First-principles data

Within HSE06, HfAsSe [#71] is found to have a net magnetic moment of 0.0 μB per atom. Nb2PS10 [#18] was studied in r2SCAN+D4, where its net magnetic moment equals 0.0 μB per atom. VFeCo4Ga2 [P4/mmm] was studied in r2SCAN, where its net magnetic moment equals 0.0 μB per atom. Li2ZnSnS4 [#7] was studied in r2SCAN+rVV10, where its net magnetic moment equals 0.0 μB per atom.